Calculated properties

cubic As1 Cu3 (Pm-3m), (111) face | the study of adsorption in HSE06 (starting from r²SCAN's structures) | HSE06 ΔE$_{ads}$(S): -0.325 eV
orthorhombic Cd3 Na1 O4 (Cmmm) | r2SCAN meta-GGA | formation energy: -1.20 eV atom⁻¹
tetragonal Al3 Os2 (I4/mmm), (001) face | r2SCAN meta-GGA | WF: 3.22 eV
triclinic Li4 Mn3 O10 Ti2 (P-1) | r²SCAN+U | atomic volume: 10.1 Å³/atom
trigonal Al1 Mo2 O8 Rb1 (P-3m1) | r²SCAN+rVV10 | energy separation to the next conduction band at the CBM: 0.00 eV | minimum splitting between the top two valence bands near the VBM: 0.07 eV | minimum eigenvalue of the hole effective-mass tensor: 2.07 mₑ | m$_h$* along the heaviest direction: 37.51 mₑ | energy separation between the VBM and the opposite-spin valence band edge: 0.00 eV | splitting between the top two valence bands at the VBM: 0.34 eV
orthorhombic Ga1 N2 Ti4 (Cmcm), single osmium impurity atom | r2SCAN meta-GGA | enthalpy of solution of Os: 0.21 eV | osmium solution energy E$_{sol}$ at saturation: 1.25 eV | ΔV per Os atom: 0.9 Å^3
rhombohedral Au6 Pd12 Sn1 (R-3), (0001) face | RPBE | RPBE adsorption energy of H: -0.57 eV | *OH adsorption energy ΔE from RPBE: 0.96 eV | difference in adsorption energy (H minus OH) calculated with the RPBE functional: -1.52 eV
tetragonal Hf2 N3 Ti1 (I4/mmm), C in an interstitial position | r2SCAN meta-GGA | binding energy for single-C insertion: -3.23 eV | ΔV$_{rel}$(C_i): 9.7 Å^3 | M$_{tot}$(host cell + one C atom) − M$_{tot}$(host cell): 0.00 μB
monoclinic Hg6 O7 Si2 (C2/m), (11-1) face | r²SCAN+rVV10 (remark: may be polar) | γ$_{surf}$: 0.71 J/m²
monoclinic Cd1 Cu2 Ge1 Se2 Te2 (C2), Zn in an interstitial position | r²SCAN+rVV10, against HSE06's band edges | donor ionization energy: 0.16 eV | distance of the deepest charge transition level from the closer band edge: 0.16 eV
orthorhombic Lu3 O7 Sb1 (Cmcm) | HSE06 with spin-orbit coupling where it matters, over all directions | effective mass of electrons: 0.44 mₑ
tetragonal Be3 Rh4 Ti1 (P4/mmm), (113) face | r2SCAN meta-GGA | γ$_{surf}$: 2.59 J/m²